Within PBEsol, randomly distributed Cl_Ni substitutional defects in Ni<sub>2</sub>Al<sub>3</sub> (P-3m1, trigonal) (15% of Ni sites, equivalent to 6.0 per 100 total lattice sites) (remark: the lattice partly rebuilt itself on relaxing) is found to have a typical Cl–Cl nearest-neighbor distance of 3.01 Å, a typical interatomic distance from chlorine to the closest nickel atom of 3.28 Å, a typical interatomic distance from chlorine to the closest aluminum atom of 2.26 Å, a typical Ni–Ni nearest-neighbor distance of 2.73 Å, a typical interatomic distance from nickel to the closest aluminum atom of 2.39 Å and a typical Al–Al nearest-neighbor distance of 2.68 Å.